{"compound": "alpha-PbO2-type GeO2", "system": "carriers: electrons", "method": "a model fitted to full electron-phonon transport (PBEsol, on bands fitted to HSE06's)", "best power factor with electrons, as a mean over directions, by a model fitted to full matrix elements [μW/(cm K²)]": 7.2}
{"compound": "Pt3SeS2", "space_group": "No. 131", "method": "DFT (r2SCAN)", "bulk modulus [GPa]": 135}
{"compound": "GdSiBO5", "space_group": "No. 144", "method": "Boltzmann equation in r2SCAN", "share of the lattice thermal conductivity that is tunnelling between modes at 300 K by the Boltzmann equation in r2SCAN [%]": 11.15, "mean width of the phonons, as a share of their frequency, at 300 K by the Boltzmann equation in r2SCAN [%]": 1.71}
{"compound": "sodium manganese aluminum fluoride Na5Mn2AlF12", "space_group": "No. 2", "method": "r2SCANh", "calculated band gap [eV]": 3.56}
{"compound": "Cs2Ag2Cu2TaVTe8", "space_group": "No. 3", "method": "r2SCAN+rVV10", "lattice thermal conductivity along a at 300 K by the Boltzmann equation in r2SCAN [W/(m K)]": 0.90, "lattice thermal conductivity along b at 300 K by the Boltzmann equation in r2SCAN [W/(m K)]": 0.78, "lattice thermal conductivity along c at 300 K by the Boltzmann equation in r2SCAN [W/(m K)]": 0.32, "free path beyond which half of the heat is carried at 300 K by the Boltzmann equation in r2SCAN [nm]": 15.0, "mean lattice thermal conductivity with one isotope of each element at 300 K by the Boltzmann equation in r2SCAN [W/(m K)]": 0.67, "share of the heat-carrying phonons' scattering that is by four-phonon collisions at 300 K by the Boltzmann equation in r2SCAN [%]": 13.0}
{"compound": "SnGeO3", "space_group": "No. 148", "method": "r2SCAN+rVV10", "density [g/cm³]": 5.44, "energy above competing phases [meV/atom]": 22, "cohesive energy [eV/atom]": 4.94}
{"compound": "niobium tin arsenide Nb6SnAs", "space_group": "No. 210", "method": "r2SCAN+rVV10", "density [g/cm³]": 8.84, "energy above competing phases [meV/atom]": 36, "cohesive energy [eV/atom]": 6.21, "states at Fermi level [per eV per atom]": 0.85}
{"compound": "lanthanum niobium tungsten oxide La2Nb12W3O37", "space_group": "No. 12", "system": "(20-1) surface", "method": "DFT (PBEsol)", "surface energy [J/m²]": 0.84}